Computed values

1. Ge [Fd-3m], ordered alloy with S on 1 of 16 Ge sites, neutral Ge15S cell of symmetry R3m, in tension along [111], other stresses relaxed: r²SCAN energy relative to the unstrained structure at 1% tensile strain 0.7 meV atom⁻¹, energy relative to the unstrained structure at 2.5% tensile strain 4.1 meV atom⁻¹, energy relative to the unstrained structure at 5% tensile strain 15.5 meV atom⁻¹, energy relative to the unstrained structure at 7.5% tensile strain 33.7 meV atom⁻¹, energy relative to the unstrained structure at 10% tensile strain 57.9 meV atom⁻¹, energy relative to the unstrained structure at 12.5% tensile strain 87.3 meV atom⁻¹
2. CdTe [F-43m], in tension along [221], other stresses relaxed: r²SCAN energy relative to the unstrained structure at 1% tensile strain 0.5 meV atom⁻¹, energy relative to the unstrained structure at 2.5% tensile strain 3.1 meV atom⁻¹, energy relative to the unstrained structure at 5% tensile strain 12.0 meV atom⁻¹, energy relative to the unstrained structure at 7.5% tensile strain 26.2 meV atom⁻¹, energy relative to the unstrained structure at 10% tensile strain 44.9 meV atom⁻¹, energy relative to the unstrained structure at 12.5% tensile strain 67.3 meV atom⁻¹
3. InP [F-43m], ordered alloy with Si on 1 of 8 In sites, neutral In7SiP8 cell of symmetry F-43m, in tension along [111], other stresses relaxed: r²SCAN energy relative to the unstrained structure at 1% tensile strain 0.6 meV atom⁻¹, energy relative to the unstrained structure at 2.5% tensile strain 3.6 meV atom⁻¹, energy relative to the unstrained structure at 5% tensile strain 15.0 meV atom⁻¹, energy relative to the unstrained structure at 7.5% tensile strain 34.8 meV atom⁻¹, energy relative to the unstrained structure at 10% tensile strain 62.3 meV atom⁻¹, energy relative to the unstrained structure at 12.5% tensile strain 96.4 meV atom⁻¹